Calculated properties

DFT (LDA) run on Ti2Pt3Zn (C2/m), (100) surface, 8.2 Å film (remark: doubtful: it includes the strain energy of another functional's geometry) finished: specific surface energy = 2.5 J/m^2
DFT (r2SCAN) run on U2Ir2Sn (P4/mbm), (100) surface, 7.6 Å film (remark: doubtful: it includes the strain energy of another functional's geometry) finished: specific surface energy = 1.7 J/m^2
DFT-PBEsol run on GaAl2N3 (I-4m2), (100) surface, 4.7 Å film finished: specific surface energy = 2.3 J/m^2
DFT-PBEsol run on Sc2HfIn (P4/mmm), (110) surface, 9.2 Å film finished: specific surface energy = 1.3 J/m^2
hybrid DFT (HSE06) run on Ir3Si2 (P-3m1), (11-20) surface, 4.0 Å film (remark: doubtful: it includes the strain energy of another functional's geometry) finished: specific surface energy = 2.6 J/m^2
DFT (LDA) run on NiAl12 (Im-3), (001) surface, 7.5 Å film (remark: doubtful: it includes the strain energy of another functional's geometry) finished: specific surface energy = 1.1 J/m^2
DFT-PBEsol run on Ba5Sr4Mg (P4/mmm), (110) surface, 9.2 Å film finished: specific surface energy = 0.4 J/m^2
MS-PBEl run on LaRhGa (P-62m), (10-10) surface, 12.3 Å film (remark: doubtful: it includes the strain energy of another functional's geometry) finished: specific surface energy = 1.1 J/m^2
DFT (r2SCAN) run on WMo3Ru4 (P-6m2), (11-20) surface, 4.1 Å film finished: specific surface energy = 2.8 J/m^2
DFT-PBEsol run on Ti6PtTe2 (P-62m), (10-10) surface, 12.5 Å film finished: specific surface energy = 1.5 J/m^2
SG4 run on Hf2TaAu (P4/mmm), (110) surface, 4.7 Å film (remark: doubtful: it includes the strain energy of another functional's geometry) finished: specific surface energy = 2.0 J/m^2
BLYP run on CaRhSb2 (P4/nmm), (100) surface, 8.6 Å film finished: specific surface energy = 0.3 J/m^2
r2SCAN+rVV10 run on IrCo2Al (P4/mmm), (110) surface, 5.5 Å film finished: specific surface energy = 2.3 J/m^2
DFT-PBEsol run on Pb2CdSn2S5 (R-3m), (11-20) surface, 6.1 Å film finished: specific surface energy = 0.5 J/m^2
HISS run on Fe3RhCo2 (P4/mmm), (110) surface, 8.1 Å film (remark: doubtful: it includes the strain energy of another functional's geometry) finished: specific surface energy = 2.4 J/m^2
DFT (LDA) run on NbSiSb (P4/nmm), (100) surface, 7.3 Å film (remark: doubtful: it includes the strain energy of another functional's geometry) finished: specific surface energy = 1.9 J/m^2